## Ag8Si2Zn3 (#217)
r²SCAN results
density: 8.71 g cm⁻³
energy relative to competing phases: 152 meV per atom
E_coh per atom: 2.70 eV atom⁻¹
N(E_F): 0.30 per eV per atom

## SrPbHg6Ti8O24 (R-3)
r²SCAN results
net magnetic moment μ: 0.00 Bohr magnetons per atom

## AlAsMnSe (#25)
HSE06 results
theoretical E_g (direct): 2.27 eV

## Be2Mn (#194)
r²SCAN, with independent particles results
k (film, λ = 193 nm): 1.79
optical constant n of the film at a wavelength of 193 nm: 1.77
absorber thickness for OD = 3 at λ = 193 nm: 60 nm

## Cr3Ni2O12Rb2 (#198)
r²SCAN+U results
bulk modulus B: 54 GPa

## N4WY2(010) slab (#62)
r²SCAN results
ionization energy: 3.43 eV

## Hg2MoO4 (Pc)
an independent-particle absorption spectrum (r²SCAN, shifted to HSE06's gap) results
theoretical absorption onset relative to the band gap: 0.52 eV
optical birefringence at 589 nm: 0.543
n at 589 nm: 2.52

## CuNb3O8 (#2)
r²SCAN results
energy relative to competing phases: 18 meV per atom